We ran MVS on rhombohedral Sr₂FeAgO₆ (#148) and found that its DOS near EF (about ±0.2 eV) is 0.330 states/eV per atom, its spin polarization near EF is -23.40 % and its maximum spin magnetic moment on a single atom is 2.961 μ_B.
We ran PBEsol on tetragonal NbAuAl₂ (#123) (in the NbRhAl₂ lattice) and found that its DOS near EF (about ±0.2 eV) is 0.367 states/eV per atom, its Fermi velocity averaged over the Fermi surface is 5.665 10⁵ m/s, its direction-averaged Drude plasma frequency is 5.192 eV, its Drude ħω_p (ab-plane component) is 5.282 eV, its product of resistivity and electron mean free path, averaged over directions is 12.89 10⁻¹⁶ Ω m² and its resistivity–mean free path product in the basal plane is 12.01 10⁻¹⁶ Ω m².
When Ta2Ru (P-3m1) is calculated with SCAN, the DOS near EF (about ±0.2 eV) is 0.345 states/eV per atom.
We ran optB88-vdW on tetragonal LaCo₂In₂B (#123) and found that its DOS near EF (about ±0.2 eV) is 0.628 states/eV per atom, its spin polarization near EF is 18.65 % and its maximum spin magnetic moment on a single atom is 0.642 μ_B.
When tetragonal Sc₂TiN₃ (#139) is calculated with LDA, the DOS near EF (about ±0.2 eV) is 0.224 states/eV per atom.
We ran rev-vdW-DF2 on tetragonal LaRh₂Si₂N (#139) (+4.5% equibiaxial strain in (100)) and found that its DOS near EF (about ±0.2 eV) is 0.455 states/eV per atom.
When B20 NiSi (P213) (+2.4% uniaxial strain along [111]) is calculated with LDA, the DOS near EF (about ±0.2 eV) is 0.339 states/eV per atom, the E(ε) − E(0) is 4.130 meV per atom and the longitudinal stress in uniaxial tension (+) or compression (−) is 4.770 GPa.
We ran LDA on Ti3MoRu2 (P4/mmm) and found that its DOS near EF (about ±0.2 eV) is 0.685 states/eV per atom.
We ran PBEsol on WC-type molybdenum monocarbide (-1% equibiaxial strain in (0001)) and found that its DOS near EF (about ±0.2 eV) is 0.208 states/eV per atom, its Fermi velocity averaged over the Fermi surface is 5.724 10⁵ m/s, its E(ε) − E(0) is 5.163 meV per atom and its average in-plane normal stress (+ tensile, − compressive) is -8.377 GPa.
We ran PBEsol on orthorhombic ZrAuAg₂ (#25) and found that its DOS near EF (about ±0.2 eV) is 0.614 states/eV per atom, its Fermi velocity averaged over the Fermi surface is 4.549 10⁵ m/s, its Hill-averaged shear modulus GH is 34.55 GPa, its E_Hill is 95.12 GPa, its direction-averaged Drude plasma frequency is 4.859 eV and its product of resistivity and electron mean free path, averaged over directions is 11.33 10⁻¹⁶ Ω m².
We ran AM05 on W (Pm-3n) and found that its DOS near EF (about ±0.2 eV) is 0.300 states/eV per atom.
We ran PBEsol on tetragonal Zn₂Ag₂Al (#139) and found that its DOS near EF (about ±0.2 eV) is 0.286 states/eV per atom, its Hill-averaged shear modulus GH is 28.72 GPa, its E_Hill is 78.75 GPa, its C11 is 173.7 GPa, its C12 is 54.53 GPa and its C13 is 82.84 GPa.